Simulation summary

Within HSE06 at r2SCAN's lattice, P incorporated on the Al sublattice (PAl) in wurtzite aluminum nitride [P63mc] (charge state -2, Cs symmetry) is found to have a mean P–N distance (defect P to 2 N neighbours) of 1.833 Å.